Compound & Space group & Case & Theory & Remark & Electron affinity [eV] \\
\hline
orthorhombic BiGaO3 & Pnma, orthorhombic & (001) face, t_film = 10.8 Å & N12-SX & doubtful: the cells may differ in a second way, such as a distortion that only some of them made, so their differences needn't come from the stated change & 1.62 \\